DFT results

Within DFT (PBEsol), Au3Sb2Sn (100) (No. 139) (t_film = 8.0 Å) is found to have a surface energy of 0.75 J/m2. The (100) surface of SrTiN2 (P4/nmm) (17.3 Å film) was studied in DFT (LDA) (remark: doubtful: it includes the strain energy of another functional's geometry), where its surface energy equals 1.47 J/m2. Al2CuLaNi (100) (No. 129) (t_film = 10.6 Å) was studied in hybrid DFT (HSE06) (remark: doubtful: it includes the strain energy of another functional's geometry), where its surface energy equals 1.33 J/m2. Within DFT (LDA), Cs2H4Ni (100) (No. 139) (t_film = 15.2 Å) (remark: doubtful: it includes the strain energy of another functional's geometry) is found to have a surface energy of 0.23 J/m2. Within hybrid DFT (HSE06), Cu4La3O2P4 (101) (No. 139) (t_film = 3.9 Å) (remark: doubtful: it includes the strain energy of another functional's geometry) is found to have a surface energy of 0.96 J/m2. Within DFT (PBEsol), Sn2Ta (100) (No. 70) (t_film = 4.2 Å) is found to have a surface energy of 1.52 J/m2. The (10-10) surface of La3Pt2NiSn3 (P-62m) (19.7 Å film) was studied in DFT (PBEsol), where its surface energy equals 1.19 J/m2. Co6Ga5Ge (010) (No. 65) (t_film = 18.1 Å) was studied in DFT (r2SCAN) (remark: doubtful), where its surface energy equals 1.52 J/m2. Within DFT (PBEsol), LiO6Si2V (001) (No. 15) (t_film = 9.9 Å) is found to have a surface energy of 1.28 J/m2. Within vdW-DF-C09, Ag3Cu (001) (No. 129) (t_film = 15.3 Å) (remark: doubtful: it includes the strain energy of another functional's geometry) is found to have a surface energy of 1.41 J/m2. Within MACE-MPA-0 (machine-learned potential), B2 ScZn (110) (No. 221) (t_film = 4.7 Å) is found to have a surface energy of 1.24 J/m2. Within DFT (PBEsol), BiIn2Sb (110) (No. 122) (t_film = 7.0 Å) is found to have a surface energy of 0.40 J/m2. Within MACE-MPA-0 (machine-learned potential), the (111) surface of CaTl3 (Pm-3m) (11.0 Å film) is found to have a surface energy of 0.36 J/m2. Within GAM, the (110) surface of nickel digermanide (NiGe2) (No. 225) (t_film = 10.0 Å) (remark: doubtful: it includes the strain energy of another functional's geometry) is found to have a surface energy of 0.65 J/m2. MnRu3 (001) (No. 59) (t_film = 9.2 Å) was studied in DFT (r2SCAN), where its surface energy equals 2.96 J/m2. Within optB86b-vdW, BiGaPd2Ti2 (110) (No. 122) (t_film = 8.6 Å) (remark: doubtful: it includes the strain energy of another functional's geometry) is found to have a surface energy of 1.62 J/m2.